DFT results

## Y₉Al₃N₂ (#164), neutral N self-interstitial, 28-atom host supercell
r2SCAN meta-GGA results
displacement d_max of the most displaced host atom: 0.058 Å

## Mg₃Cd₅S₆Se₂ (#8), neutral Mg self-interstitial, 32-atom host supercell
r2SCAN meta-GGA results
displacement d_max of the most displaced host atom: 1.765 Å